AbbA BccB-stacked GaSe-type In2SSe bilayer, upper layer S-In-In-Se and lower layer Se-In-In-S from the bottom, stacking listed bottom to top, anions in uppercase by rev-vdW-DF2 (remark: not checked against measurements) -> valence band maximum relative to the vacuum above -5.947 eV, conduction band minimum relative to the vacuum above -4.818 eV
a bilayer of GaSe-type GaInS2 (S-In-Ga-S from the bottom) on HfSe2 in AbC AbbA stacking, sites lettered from the bottom, anions in capitals, strained to a common lattice by r2SCAN+rVV10 (remark: not checked against measurements) -> valence band maximum relative to the vacuum above (at Γ) -5.479 eV, share of the valence band maximum on layer 1 from the bottom 100 %, share of the valence band maximum on layer 2 from the bottom 0.00 %, conduction band minimum relative to the vacuum above (at M) -4.624 eV, share of the conduction band minimum on layer 1 from the bottom 99 %, share of the conduction band minimum on layer 2 from the bottom 1 %
monolayer of SnS-type SnSiTe2 whose upper sublayer holds Si and Te and whose lower sublayer holds Sn and Te, relaxed from a polar initial structure by PBEsol with spin-orbit coupling (remark: not checked against measurements; another form is lower than the polar one) -> valence band maximum relative to the vacuum above (at 0.78 of the way from Γ to X) -4.163 eV, conduction band minimum relative to the vacuum above (at 0.84 of the way from Γ to Y) -3.726 eV